Calculated properties

r2SCAN ΔSCF on r2SCAN+rVV10 geometries run on amorphous SiO2 with 4.1 OH per nm², C atom (in C4H8O; bonded to 2 H and 2 C; C-C 1.51 to 1.52 Å) of reacted butanal (inserted into a surface Si-O bond), coverage 0.69 per nm² (remark: its lab check passed, but had no case like this; one small patch, and a learned potential made the glass; the surface is metastable, as it has a lower form; other products may be lower) finished: C 1s XPS binding energy referred to the vacuum level of the surface before adsorption and calibrated to a single measured peak = 290.48 eV